First-principles data

formula; case; functional; remark; log10 of the reaction probability per collision from the gas (300 °C, if the layer doesn't block it)
MoF6* dissociation to MoF5* + F* on NH/Mo(110) with 10.7 NH species/nm²; lateral cell area: 1.12 nm²; harmonic transition-state theory on r2SCAN+rVV10//rev-vdW-DF2; "the same calculation in rev-vdW-DF2 missed its lab check on clean surfaces' barriers; any barrier to entering the layer is left out; DFT didn't follow the whole path; may be too fast, as any rise to the separated fragments isn't counted"; 0.0
reaction Ru(EtCp)(dmpd)* → Ru(dmpd)* + (EtCp)* on Ru(0001) precovered with 5.0 H per nm²; 1.59 nm² cell, dmpd: 2,4-dimethylpentadienyl; harmonic transition-state theory on optB88-vdW//rev-vdW-DF2; "the same calculation in rev-vdW-DF2 missed its lab check on clean surfaces' barriers; the search may have missed a lower arrangement of the layer; any barrier to entering the layer is left out; DFT didn't follow the whole path; the saddle is mainly another motion than the bond's breaking; may be too fast, as any rise to the separated fragments isn't counted"; -1.2